Calculated properties

formula & system & method & remark & result \\
\hline
bare m-HfO$_{2}$(001) surface & C atom (in C6H15O3Si; bonded to 3 H and C; one of 3 alike) of reacted Si(OEt)4 (split into C6H15O3Si (on Hf and O) and C2H5O (on Hf)), adsorbed at a surface density of 0.95 × 10¹⁴ per cm² & HSE06 ΔSCF on r²SCAN+rVV10 geometries & not checked against measurements; the surface is metastable, as it has a lower form; other products may be lower & core-level C 1s binding-energy shift (relative to C bonded to 3 H and C in gaseous Si(OEt)4) 0.66 eV \\
an O vacancy near the interface of Al2SiO5 on GaN(0001) & 4.8 Å into the amorphous Al2SiO5 from interface 2, the N face, (000-1), of GaN against Al2SiO5, at a site bonded to 3 Al, Fermi level at the VBM of GaN, against O2 molecules & HISS & one site in one model; includes a wider rearrangement of the stack; not converged with the cell's size; a lower structure may be missing; not checked against measurements & formation energy (charge +2) -2.22 eV \\
saddle point for H diffusing into ferromagnetic Ni(100) & 1.8 H atoms per nm², between the lowest-energy site up to 2.15 Å below the surface and the lowest-energy site 2.15–4.3 Å below it & rev-vdW-DF2 & - & vibrational frequency of H in the fixed host (lower of two modes across the path) 1526 cm⁻¹; vibrational frequency of H in the fixed host (higher of two modes across the path) 1655 cm⁻¹ \\
Si(100)-(2×1)-H phase with all dimers doubly occupied as H–Si–Si–H & band of the skeletal bend at Si bonded to B and three Si (mixed with the torsion of BH2 bonded to B; motion of the slab's own bonds; one mode per cell) at the reacting site after the step Si-H* + B2H6 → Si-B2H5* + H2, cell area 1.2 nm² & r²SCAN+rVV10 & the product may have lower forms & harmonic wavenumber 461 cm-1; harmonic wavenumber with D in place of H 397 cm-1 \\
F⁻-induced scission of the Si-Cl bond of the halogen-etched Si model cluster Si(SiH$_{3}$)$_{3}$-Cl in water & 4 additional explicit H₂O, etchant at 1 mol L⁻¹, associative reaction path & LC-ωPBE-D3(BJ)/SMD//B3LYP-D4 & this method missed its lab check; no saddle was found, so a constrained structure stands in for it & Gibbs energy of the second transition state relative to the separated reactants (Si-Cl breaks, 25 °C) -14.6 kJ/mol \\
an As vacancy near the interface of pseudomorphic Al0.25Ga0.75As on GaAs(001) & 3.5 Å into the GaAs from interface 1, at a site bonded to 4 Ga & DFT-HSE06 & one site in one model; the defect moves or rebonds away from this site; not converged with the cell's size; this method missed its lab check & transition level above valence band of GaAs (-1/-3) 0.95 eV; transition level below conduction band of GaAs (-1/-3) 0.30 eV; transition level above valence band of Al0.25Ga0.75As (-1/-3) 1.09 eV; transition level below conduction band of Al0.25Ga0.75As (-1/-3) 0.48 eV \\
hydroxylated β-Ga2O3(010), with 5.8 terminal OH and 5.8 bridging OH per nm² & reaction O-H* + Sn(NMe2)4 → O-Sn(NMe2)3* + HNMe2 (first ligand exchange), 1.37 nm² cell & transition-state theory on r²SCAN+rVV10 & this method missed its lab check on barriers; a lower path may exist; the products lie above the transition state & log10 of the rate constant of crossing the barrier in s⁻¹ (from the adsorbed state, 100 °C) 8.5; log10 of the rate constant of crossing the barrier in s⁻¹ (from the adsorbed state, 200 °C) 9.4; log10 of the rate constant of crossing the barrier in s⁻¹ (from the adsorbed state, 300 °C) 10.0; log10 of the rate constant of crossing the barrier in s⁻¹ (from the adsorbed state, 400 °C) 10.4 \\
P21/c monoclinic phase of Hf$_{0.5}$Zr$_{0.5}$O$_{2}$ with Si dopants on 6.25% of cation sites and Ce co-dopants on 6.25% & fully relaxed Hf$_{14}$Zr$_{14}$Si$_{2}$Ce$_{2}$O$_{64}$ supercell, one special quasi-random structure & DFT-PBEsol & not checked against measurements & mean optical permittivity 5.15 \\